{"formula": "amorphous indium gallium oxide with an atomic In:Ga ratio of 1:1", "case": "In atom (bonded to 5 O; 3.75 Å from the defect) at an O vacancy with one H 3.0 Å away (charge +1; as H on metal; the missing O was bonded to 2 In and 2 Ga; the metals nearest to the vacant site are In at 2.2 Å, Ga at 2.4 Å, Ga at 2.4 Å, In at 2.8 Å and Ga at 3.4 Å)", "xc": "DFT-r2SCAN", "remark": "such values missed their lab check, which had only other elements; a learned potential made the glass; the sign means little, as η is near 1", "¹¹⁵In nuclear quadrupole coupling constant (C_Q) [MHz]": -272, "electric field gradient asymmetry parameter": 0.90}
{"formula": "amorphous indium zinc oxide with an atomic In:Zn ratio of 5:1", "case": "In atom (neighbours O at 2.11, 2.12, 2.13, 2.24, 2.26 and 2.34 Å; nearest metal Zn at 2.94 Å; 2.69 Å from the defect) at interstitial H (charge +1; as a hydroxyl; nearest metals Zn at 2.5 Å, Zn at 2.5 Å, In at 2.7 Å, In at 2.7 Å and In at 2.8 Å)", "xc": "HSE06 on r2SCAN geometries", "remark": "such values missed their lab check, which had only other elements; a learned potential made the glass", "¹¹⁵In nuclear quadrupole coupling constant (C_Q) [MHz]": -163, "electric field gradient asymmetry parameter": 0.61}
{"formula": "amorphous InGaZnO4 quenched at 3 K/ps", "case": "In atom (bonded to 5 O; 3.73 Å from the defect) at an O vacancy holding two H (charge 0; as two H on metals; the missing O was bonded to 2 In and 2 Zn; nearest metals In at 2.0 Å, Zn at 2.0 Å, Zn at 2.2 Å, In at 2.7 Å and Ga at 3.3 Å)", "xc": "LAK on r2SCAN geometries", "remark": "such values missed their lab check, which had only other elements; a learned potential made the glass", "¹¹⁵In nuclear quadrupole coupling constant (C_Q) [MHz]": -191}
{"formula": "amorphous indium gallium oxide with an atomic In:Ga ratio of 2:1", "case": "In atom (bonded to 6 O at 2.12 to 2.25 Å), defect-free quenched configuration #8", "xc": "DFT-r2SCAN", "remark": "such values missed their lab check, which had only other elements; a learned potential made the glass", "¹¹⁵In nuclear quadrupole coupling constant (C_Q) [MHz]": -121, "electric field gradient asymmetry parameter": 0.78}
{"formula": "amorphous In-Ga-Zn oxide (In:Ga:Zn = 3:2:1)", "case": "In atom (bonded to 6 O at 2.09 to 2.36 Å) (the higher in coupling of 2 such), defect-free, quenched sample 5", "xc": "DFT-r2SCAN", "remark": "such values missed their lab check, which had only other elements; a learned potential made the glass", "¹¹⁵In nuclear quadrupole coupling constant (C_Q) [MHz]": -210, "electric field gradient asymmetry parameter": 0.74}
{"formula": "amorphous In-Ga oxide (In:Ga = 3:1)", "case": "In atom (bonded to 4 O; 3.04 Å from the defect) at interstitial H (charge +1; as a hydroxyl; nearest metals In at 2.4 Å, In at 2.6 Å, Ga at 2.8 Å, In at 2.8 Å and In at 3.0 Å)", "xc": "HSE06 on r2SCAN geometries", "remark": "such values missed their lab check, which had only other elements; a learned potential made the glass; includes a lasting rearrangement of the glass", "¹¹⁵In nuclear quadrupole coupling constant (C_Q) [MHz]": 211}
{"formula": "amorphous In-Ga-Zn oxide (In:Ga:Zn = 2:1:3)", "case": "In atom (neighbours O at 2.11, 2.14, 2.18, 2.18, 2.43 and 2.58 Å; nearest metal Zn at 3.20 Å; 2.19 Å from the defect) at an O vacancy (charge +2; the missing O was bonded to 3 In and 1 Zn; nearest metals In at 2.2 Å, Zn at 2.4 Å, In at 2.4 Å, In at 2.5 Å and Zn at 2.8 Å)", "xc": "LAK on r2SCAN geometries", "remark": "such values missed their lab check, which had only other elements; a learned potential made the glass", "¹¹⁵In nuclear quadrupole coupling constant (C_Q) [MHz]": 118, "electric field gradient asymmetry parameter": 0.53}
{"formula": "amorphous indium zinc oxide with an atomic In:Zn ratio of 2:1", "case": "In atom (bonded to 6 O; 3.76 Å from the defect) at interstitial H (charge +1; as a hydroxyl; nearest metals In at 2.6 Å, Zn at 2.6 Å, In at 2.7 Å, In at 2.7 Å and In at 3.0 Å)", "xc": "LAK on r2SCAN geometries", "remark": "such values missed their lab check, which had only other elements; a learned potential made the glass; includes a lasting rearrangement of the glass", "¹¹⁵In nuclear quadrupole coupling constant (C_Q) [MHz]": -197}
{"formula": "In-Ga-Zn oxide (amorphous, 2:3:1 metal atomic ratio)", "case": "In atom (bonded to 7 O; to 6 O without the defect; 2.68 Å from the defect) at interstitial H (charge +1; as a hydroxyl; nearest metals Zn at 2.5 Å, In at 2.7 Å, Zn at 2.7 Å, In at 2.8 Å and Ga at 3.1 Å)", "xc": "HSE06 on r2SCAN geometries", "remark": "such values missed their lab check, which had only other elements; a learned potential made the glass; includes a lasting rearrangement of the glass", "¹¹⁵In nuclear quadrupole coupling constant (C_Q) [MHz]": 63}
{"formula": "amorphous In-Ga-Zn oxide (In:Ga:Zn = 3:1:1)", "case": "In atom (bonded to 5 O; 3.33 Å from the defect) at an O vacancy holding two H (charge 0; as two H on metals; the missing O was bonded to 2 In and 1 Ga; nearest metals In at 1.8 Å, Ga at 2.0 Å, In at 2.9 Å, Zn at 3.1 Å and In at 3.3 Å)", "xc": "HSE06 on r2SCAN geometries", "remark": "such values missed their lab check, which had only other elements; a learned potential made the glass; includes a lasting rearrangement of the glass", "¹¹⁵In nuclear quadrupole coupling constant (C_Q) [MHz]": -130}
{"formula": "amorphous indium zinc oxide with an atomic In:Zn ratio of 1:2", "case": "In atom (bonded to 5 O; 2.29 Å from the defect) at an O vacancy (charge 0; the missing O was bonded to 2 In and 2 Zn; nearest metals Zn at 2.1 Å, Zn at 2.2 Å, In at 2.3 Å, In at 2.6 Å and Zn at 3.3 Å)", "xc": "LAK on r2SCAN geometries", "remark": "such values missed their lab check, which had only other elements; a learned potential made the glass", "¹¹⁵In nuclear quadrupole coupling constant (C_Q) [MHz]": -273}
{"formula": "amorphous indium zinc oxide with an atomic In:Zn ratio of 1:1", "case": "In atom (bonded to 6 O; 3.46 Å from the defect) at interstitial H (charge -1; as H on metal; nearest metals In at 1.9 Å, Zn at 2.0 Å, In at 2.2 Å, In at 3.0 Å and In at 3.4 Å)", "xc": "DFT-r2SCAN", "remark": "such values missed their lab check, which had only other elements; a learned potential made the glass; usually not the lowest form at this charge; includes a lasting rearrangement of the glass", "¹¹⁵In nuclear quadrupole coupling constant (C_Q) [MHz]": -105, "electric field gradient asymmetry parameter": 0.87}
{"formula": "In-Ga-Zn oxide (amorphous, 10:1:1 metal atomic ratio)", "case": "In atom (bonded to 5 O; 3.65 Å from the defect) at an O vacancy with one H 3.3 Å away (charge -1; as H on metal; the missing O was bonded to 2 Ga and 1 Zn; the metals nearest to the vacant site are Ga at 1.6 Å, In at 2.0 Å, Ga at 2.2 Å, Zn at 3.3 Å and In at 3.7 Å)", "xc": "HSE06 on r2SCAN geometries", "remark": "such values missed their lab check, which had only other elements; a learned potential made the glass; it may ionize in a larger cell; metals trap two of the electrons, and in HSE06 such forms are almost never as stable as charge +1; includes a lasting rearrangement of the glass", "¹¹⁵In nuclear quadrupole coupling constant (C_Q) [MHz]": 312}
{"formula": "amorphous-phase In2O3", "case": "In atom (bonded to 6 O at 2.01 to 2.60 Å), defect-free quenched configuration #5", "xc": "HSE06 on r2SCAN geometries", "remark": "such values missed their lab check, which had only other elements; a learned potential made the glass", "¹¹⁵In nuclear quadrupole coupling constant (C_Q) [MHz]": -411}
{"formula": "amorphous In-Ga-Zn oxide (In:Ga:Zn = 4:1:1)", "case": "In atom (with a share of the trapped electrons; neighbours O at 2.19, 2.32, 2.33 and 2.62 Å; nearest metal In at 2.94 Å; 1.34 Å from the defect) at an O vacancy (charge 0; the missing O was bonded to 2 In and 1 Ga; nearest metals In at 1.3 Å, In at 1.9 Å, Ga at 2.6 Å, Zn at 3.1 Å and In at 3.9 Å)", "xc": "LAK on r2SCAN geometries", "remark": "such values missed their lab check, which had only other elements; a learned potential made the glass; the sign means little, as η is near 1", "¹¹⁵In nuclear quadrupole coupling constant (C_Q) [MHz]": -367, "electric field gradient asymmetry parameter": 0.89}
{"formula": "amorphous indium gallium oxide with an atomic In:Ga ratio of 1:2", "case": "In atom (bonded to 4 O and 1 H; to 5 O without the defect; 2.12 Å from the defect) at an O vacancy with two H 3.5 and 4.1 Å away (charge 0; as two H on metals; the missing O was bonded to 1 In and 2 Ga; the metals nearest to the vacant site are Ga at 2.0 Å, In at 2.0 Å, Ga at 2.3 Å, In at 3.0 Å and In at 3.5 Å)", "xc": "HSE06 on r2SCAN geometries", "remark": "such values missed their lab check, which had only other elements; a learned potential made the glass; the sign means little, as η is near 1", "¹¹⁵In nuclear quadrupole coupling constant (C_Q) [MHz]": -244}